First-principles data

GGA-PBEsol gives Sc₆Au₅Ag (Cmmm) a θ_D from elastic constants of 241.1 K.
PBEsol+D3 predicts that a neutral native strontium interstitial (Srᵢ) in SrCuGe (P6₃/mmc) (24-atom host supercell, chemical potentials taken from the elemental phases) (remark: doubtful: it includes the strain energy of another functional's geometry) has an E_form of 2.0 eV.
SG4 predicts that ZnIn₅Ga₄ (C2/m) has a computed band-gap energy of 0.0 eV.
r²SCAN predicts that the neutral palladium vacancy (V_Pd) (site 3 of 4) in HfPd₉Sn₂ (P4/mmm) (calculated in a cell of 24 atoms) has a mean density of states in a window of roughly ±0.4 eV centred on E_F of 0.254 states/eV per atom.
r²SCAN gives a nickel substitutional on zinc (Ni_Zn) (site 2 of 3) in 6H-ZnS (P6₃mc) (1-in-18 replacement) (remark: doubtful: the run may have ended in a false, metastable or unconverged electronic or spin state) a computed largest spacing between adjacent energy levels near the Fermi level of 1.282 eV and a computed energy separation between the highest filled and lowest empty states of 0.000 eV. Experiment gives undoped ZnS (6H, P63mc) a band gap of 3.84 eV.
GGA-PBEsol predicts that NiAu(001) surface (P4/nmm) (20.8 Å thick) has a surface energy σ of 1.1 J m-2.
r²SCAN predicts that the (001) surface of RbLiBr2 (Immm) (7.7 Å film) has a computed min. direct gap of 4.669 eV.
optPBE-vdW predicts that Y₃Sc₃RhPbSi (P-6) (remark: doubtful: the average over energy may be far from the value at the Fermi level itself, and can even change the other way) has a mean density of states in a window of roughly ±0.4 eV centred on E_F of 1.149 states/eV per atom.
LC-ωPBE gives CsRb₃K₂Bi₂ (P3m1) a computed largest spacing between adjacent energy levels near the Fermi level of 4.326 eV and a computed energy separation between the highest filled and lowest empty states of 4.326 eV.
r²SCAN predicts that a cadmium substitutional on niobium (Cd_Nb) (5-fold site) in Ba₂Nb₅O₉ (P4/mmm) (1-in-10 replacement) has a mean density of states in a window of roughly ±0.4 eV centred on E_F of 0.177 states/eV per atom.
r²SCAN predicts that Ti6CSb2 (Fm-3m) (remark: without LO-TO splitting) has a top zone-centre optical mode of 568 cm-1.
HSE gives a neutral Hf vacancy in HfRu2In (P4/mmm) (32-atom cell, from the pure elements) (remark: doubtful: it includes the strain energy of another functional's geometry) an E_form of 6.0 eV.
r²SCAN predicts that an arsenic substitutional on silicon (As_Si) (site 1 of 4) in Ge₃Si (P3m1) (1-in-12 replacement) has a cell length a of 3.970 Å, a unit-cell edge length c of 25.93 Å, a ⟨d_NN⟩ (dopant site, 4-fold coordination) of 2.488 Å and a relative change in volume per atom of 0.343 %.
N12 predicts that Ta substituting for Ag in phi-AgIn2 (I4/mcm) (1 in 8) has a substitution energy E_sub of 1.5 eV.
r²SCAN predicts that a (11-20) film of RhPd (about 10 Å thick, with Li for the outermost Pd) has a vacuum work function of 3.8 eV.
r2SCAN+rVV10 gives Ni₂AuSn₂(11-20) surface (P3m1) (4.3 Å thick) a vacuum work function of 4.6 eV.
r2SCAN0 gives an arsenic substitutional on cadmium (As_Cd) in stannite Cu₂CdSiTe₄ (1-in-4 replacement) a computed energy separation between the highest filled and lowest empty states of 0.000 eV.
r2SCAN+D3(BJ) gives Bi substituting for Te (site 3 of 3) in TiPt2Se3Te3 (P3m1) (1 in 12) a cell length a of 3.844 Å, a unit-cell edge length c of 16.63 Å, a ⟨d_NN⟩ (dopant site, 3-fold coordination) of 2.753 Å and a relative change in volume per atom of 0.146 %.
optPBE-vdW predicts that InGa₂As₂Sb(010) surface (Cm) (4.2 Å thick) has an electron affinity (EA) of 3.9 eV.
mBEEF predicts that a gallium substitutional on germanium (Ga_Ge) (4-fold site) in Ca₂Pd₄SnGe₃ (C222) (1-in-9 replacement) has a mean density of states in a window of roughly ±0.4 eV centred on E_F of 0.441 states/eV per atom.
GGA-PBEsol gives Zr substituting for Hf in BaPbHf2O6 (Amm2) (1 in 6) a computed largest spacing between adjacent energy levels near the Fermi level of 3.688 eV and a computed energy separation between the highest filled and lowest empty states of 3.688 eV.
HSE predicts that La₆CN₂(100) surface (P-1) (10.7 Å thick) has a mean density of states in a window of roughly ±0.2 eV centred on E_F of 0.690 states/eV per atom.
MACE-MPA-0+D3(BJ) (machine-learned potential) gives a sheet of dehydroxylated pyrophyllite (Al2Si4O11) (P-1) (2 layers) an energy of cleavage of 0.2 J m-2.
r²SCAN gives Rb₄AsI (C2/m) a cell length a of 10.55 Å, a unit-cell parameter b of 6.089 Å, a unit-cell edge length c of 10.37 Å, a mass density of 2.882 g/cm3, a mean NN distance of 3.488 Å and a ⟨d_NN⟩ for Rb of 3.444 Å.